First-principles data

Q: What does r2SCAN+rVV10 give for B2H6 adsorbed on Si(100)-(2×1), with one Cl on each dimer atom (1.18 nm² cell)?
A: The shortest distance from the molecule's B to the surface's Cl is 3.39 Å.